Formula	Symmetry	Case	Theory	Remark	Result
Pt2ZnAg	P4/mmm	Li substituting for Ag, 1 in 8	PBEsol	-	unit-cell parameter a 3.944 angstrom; lattice constant c 3.800 angstrom; mean distance between the dopant and its 12 nearest neighbours 2.712 angstrom; change in cell volume per atom -1.041 %
Zn2SeTe	No. 156	(11-20)-oriented surface, thickness t = 8.4 Å	PBE+D3(BJ)	doubtful: it includes the strain energy of another functional's geometry	specific surface energy 0.39 J/m^2
InN	-	film with its surfaces parallel to the (110) planes, around 8 angstroms thick, outermost indium swapped out for aluminum	PBEsol	-	electronic density of states near the Fermi level (within about 0.2 eV) 0.239 states/eV per atom
InSr2PO6	No. 225	(110)-oriented surface, thickness t = 10.9 Å	PBEsol	-	mean nearest-neighbour distance 1.935 angstrom; separation of the film's two opposite outermost atomic planes 10.42 angstrom; smallest interatomic separation 1.567 angstrom